- triclinic BiB<sub>5</sub>O<sub>9</sub> (space group P1, #1): r2SCAN first-stage gravimetric O<sub>2</sub> release capacity 5.9 %
- Ti2MoTe2 (space group I4/mmm): r²SCAN+rVV10 cell volume per atom 21 Å^3/atom
- Cs3RhTl4 (space group Cccm): r2SCAN D<sub>calc</sub> 6.99 g/cm^3, energy relative to competing phases 59 meV atom⁻¹, atomisation energy per atom 2.11 eV/atom, density of states at the Fermi level 0.62 per eV per atom
- K2GeTeO6 (space group R3): r2SCAN shear modulus μ 43 GPa, Young modulus 110 GPa
- tetragonal Li<sub>2</sub>MgZnSb<sub>2</sub> (space group P-4m2, #115): r2SCAN D<sub>calc</sub> 4.21 g/cm^3, energy relative to competing phases 18 meV atom⁻¹, atomisation energy per atom 2.46 eV/atom
- cubic ScHfNi<sub>2</sub> (space group Fm-3m, #225): r2SCAN cell volume per atom 16 Å^3/atom
- hexagonal Lu<sub>3</sub>SeSF<sub>5</sub> (space group P6<sub>3</sub>mc, #186): r²SCAN+rVV10 cell volume per atom 14 Å^3/atom
- trigonal GdBiO<sub>3</sub> (space group P3m1, #156): r2SCAN largest atomic magnetic moment 6.87 μ_B, net magnetization 0.00 T, magnetic energy difference ΔE = E<sub>other</sub> − E<sub>FM</sub> (lowest-energy other order) -2 meV per magnetic atom
- hexagonal RbTaF<sub>6</sub> (space group P6<sub>3</sub>22, #182): PBE ΔE<sub>f</sub> -3.3 eV/atom
- hexagonal MgCd (space group P-6m2, #187), without spin polarization: r2SCAN ΔE<sub>f</sub> -0.1 eV/atom [observed: MgCd (Pmma): formation enthalpy -16.7 kJ/mol, or -0.0867 eV/atom (298 K)]
- cubic Cs<sub>2</sub>AgMnCl<sub>6</sub> (space group Fm-3m, #225): r²SCAN+rVV10 D<sub>calc</sub> 4.08 g/cm^3, atomisation energy per atom 3.36 eV/atom, density of states at the Fermi level 0.128 per eV per atom
- cubic Co<sub>3</sub>Ga (space group Pm-3m, #221): r2SCAN ΔE<sub>f</sub> 0.0 eV/atom
- La3BN4 (space group Pna21): r2SCAN net magnetic moment μ 0.0 μB per atom
- orthorhombic CeLuPaO<sub>6</sub> (space group Cmcm, #63): r²SCAN+U net magnetic moment μ 0.0 μB per atom
- tetragonal Zr<sub>5</sub>Sn<sub>2</sub>Si (space group I4/mcm, #140): r2SCAN net magnetic moment μ 0.0 μB per atom
- Ba5SnBr6 (space group C2/m): r²SCAN+rVV10 cell volume per atom 45 Å^3/atom